First-principles data

Crystal, Symmetry, System, Functional, Film thickness required to reach an optical density of 3 at 193 nm [nm], Re(ñ) of the film at 193 nm, Extinction coefficient κ of the film at a wavelength of 193 nm
PtIrO2, R-3m, gap: HSE06, "r2SCAN, with independent particles", 219, 1.59, 0.49